{"formula": "GeP", "case": "Si substituting for P in a sheet, 1-in-18 replacement", "xc": "HSEsol", "remark": "doubtful", "electron affinity [eV]": 4.91}
{"formula": "MgHg3SeTe3", "sg": "R3m, rhombohedral", "case": "(11-20) slab, film 9.1 angstroms in thickness", "xc": "r2SCAN+D4", "electron affinity [eV]": 4.18}